{"compound": "clean W(110)", "system": "Mo(CO)6 adsorbed on a full inhibitor layer of trimethoxy(propyl)silane (bound by Si(nPr)(OMe)3 → SiC5H13O2* + CH2O* + ½ H2; 2.0 per nm²), less one molecule per cell,, A = 1.48 nm² per cell", "method": "r2SCAN+rVV10", "remark": "the reference layer relaxed to a lower form", "shortest adsorbate–surface O–W distance (O of the adsorbate, W of the surface) [angstrom]": 2.26, "z-position of the precursor Mo relative to the top heavy atom of the undisturbed layer [angstrom]": -0.1, "net Bader charge on the adsorbed molecule [e]": -0.22}